In5AlN3P3 in P3m1, +3.6% shear strain between [0001] and [1-100] | r²SCAN (remark: without LO-TO splitting) | highest Γ-point phonon frequency 698 cm-1
hexagonal Ag2Cu in P63/mmc | PBEsol | ab-plane electron-phonon resistivity at 300 K 2.815 micro-ohm cm | ρph(300 K) along c 2.860 micro-ohm cm | electron-phonon interaction constant lambda 0.189 | mean free path of electrons at 300 K 29.94 nm
rhombohedral SbAsN6 in R3, ε_[11-20] = +0.5%, uniaxial | r²SCAN | volume per atom 11.8 Å³ per atom
monoclinic InSbF6 in C2/m, sheared by +0.75% between the [100] and [010] axes | r²SCAN (remark: doubtful: the cell may not be fully relaxed) | lowest optical phonon frequency at Γ (imaginary shown as negative) -25.73 cm-1
trigonal AuAgCl6 in P312, sheared by +2.25% between the [0001] and [1-100] axes | PBEsol (remark: doubtful: the gap is so narrow that the bands may be crossed or inverted) | calculated direct band gap 0.181 eV
rhombohedral As2S2Se in R-3m | rVV10 | bulk modulus B0 43 GPa
monoclinic NaGaSTe in Cc | r²SCAN | formation energy from the elements -0.93 eV/atom
L12 AuPd3 in Pm-3m | AM05 | lowest optical phonon frequency at Γ (imaginary shown as negative) 130.5 cm-1